Crystal; Space group; System; Method; Result
nickel disilicide; -; open [11-2] step on the (111) surface, C1 (fluorite) structure, non-reconstructed stepped (375) surface, whole Si-Ni-Si sandwich outermost, stoichiometric one-layer steps between 9.5 Å terraces, energetically second most favourable edge in PBEsol halfway between the chemical potential limits, edge coordination down to 5 at Si; PBEsol; "reduction in step energy per period due to relaxation 363 meV; excess broken bonds over the flat terrace per repeat unit of the step edge (bond length ≤ 2.80 Å) 4; repeat distance along the step 6.60 Å; ledge height 3.11 Å"
metallic rhodium; Fm-3m, #225; [1-10]-oriented step edge on the (110) face, no reconstruction, monolayer-high, from the (5 5 -1) vicinal surface with 9.4 Å wide terraces; PBEsol; "reduction in step energy per period due to relaxation -8 meV; excess broken bonds over the flat terrace per repeat unit of the step edge (bond length ≤ 3.20 Å) 0.00; repeat distance along the step 2.67 Å; ledge height 1.33 Å"
tungsten; Im-3m, #229; [010]-oriented step edge on the (100) face, no reconstruction, monolayer-high, from the (901) vicinal surface with 14.2 Å wide terraces; PBEsol; "reduction in step energy per period due to relaxation 94 meV; excess broken bonds over the flat terrace per repeat unit of the step edge (bond length ≤ 3.28 Å) 1; repeat distance along the step 3.16 Å; ledge height 1.58 Å"
Pt; Fm-3m; step along [010] on the (100) surface, unreconstructed, one layer high, from the vicinal (701) surface with terraces 13.7 Å wide; PBEsol; "reduction in step energy per period due to relaxation 297 meV; excess broken bonds over the flat terrace per repeat unit of the step edge (bond length ≤ 3.32 Å) 2; repeat distance along the step 3.92 Å; ledge height 1.96 Å"
titanium mononitride; Fm-3m, #225; type A step edge (close-packed, square-microfaceted) on the titanium-terminated (111) face, unreconstructed single-layer step, vicinal (112) surface, terrace width 6.9 Å, most stable edge termination in PBEsol at mid-range chemical potentials, lowest-coordinated atom 3-fold N, excess of 1.3 N atoms per period relative to bulk plus terraces; PBEsol; "reduction in step energy per period due to relaxation 1063 meV; excess broken bonds over the flat terrace per repeat unit of the step edge (bond length ≤ 2.53 Å) 0.00; repeat distance along the step 2.98 Å; ledge height 2.43 Å"